Computed values

Within B3LYP-D4/C-PCM, the aqueous oxidation of the Si-As bond of Si(OH)3-AsH2 (a cluster model of arsenic-doped silicon) by HO2⁻ (3 further explicit waters, etchant at 1 mol/L, multistep oxidation) (remark: this method missed its lab check) is found to have a Gibbs free energy increase at 25 °C between the two points that define the ωB97M-V barrier of 44.6 kJ/mol.
Within B3LYP-D4/C-PCM, the aqueous cleavage of the Ga-N bond of [Ga(OH)3-NH2]⁻ (a cluster model of GaN in an alkali) by HF (3 further explicit waters, etchant at 1 mol/L, a path on which the metal first binds the new group) (remark: this method missed its lab check; the metal has fewer neighbors than in many solids, so may react far more easily than its film; the metal may hold too few waters; ωB97M-V's barriers on metals are below measured ones) is found to have a Gibbs free energy increase at 25 °C between the two points that define the ωB97M-V barrier of 17.0 kJ/mol.
the oxidation of the germanium model compound GeHF$_{2}$–GeH$_{3}$ at its Ge–Ge bond with AcOOH in water (3 further explicit waters, etchant at 1 mol/L, multistep oxidation) was studied in B3LYP-D4/C-PCM (remark: this method missed its lab check; ωB97M-V's barriers for Ge and SiGe are far above those from measured etch rates), where its Gibbs free energy increase at 25 °C between the two points that define the ωB97M-V barrier equals 89.3 kJ/mol.
Within B3LYP-D4/C-PCM, H$_{2}$SO$_{4}$-induced splitting of Si(OH)F$_{2}$-OSiH$_{3}$ (SiO$_{2}$ model cluster) at its Si–O bond under aqueous conditions (3 further explicit waters, etchant at 1 mol/L, its parts already together, associative path) (remark: this method missed its lab check) is found to have a Gibbs free energy increase at 25 °C between the two points that define the ωB97M-V barrier of 62.7 kJ/mol.